Simulation summary

- Lu₃AlO₆ (No. 148): HSE06 calculated band gap 6.09 eV
- CuCrAs₂S₆ (No. 163): HSE06 calculated band gap 1.46 eV
- CdGe₂O₅ (No. 2): DD-RSH-CAM with spin-orbit coupling calculated band gap 5.07 eV
- Sc4O4S3 (Amm2): HSE06 calculated band gap 2.60 eV
- Ce3Al (P63/mmc): r²SCAN calculated band gap 0.00 eV [experiment: band gap 0 eV (α, Ni3Sn type, a metal, no gap)]
- CaInI₃ (No. 63): HSE06 calculated band gap 3.52 eV
- Ni₂Pb (No. 194): r²SCAN calculated band gap 0.00 eV
- Pd₆AuZn (No. 12): r²SCAN calculated band gap 0.00 eV
- Nd₄CuTe₃ (No. 221): HSE06 (remark: 4f levels left out) calculated band gap 0.00 eV
- Sr₁₆Ru₁₅O₄₈ (No. 2): r²SCAN calculated band gap 0.00 eV
- NaLiO (P4/nmm): r²SCAN calculated band gap 4.22 eV
- Sr2GaTaO6 (I4/m): evGW0 calculated band gap 6.63 eV